{"formula": "IGZO (InGaZnO4)", "sg": "P2/m, No. 10", "case": "Li-for-Zn substitution, no cation disorder, net spin moment per supercell 2 μB in charge state +1 and 1 μB in charge state 0", "xc": "HISS", "remark": "from an extrapolated curve; such values missed their lab check", "relaxation energy (charge +1, from the geometry of charge 0) [eV]": 1.18, "Huang Rhys factor (charge +1, from the geometry of charge 0)": 34}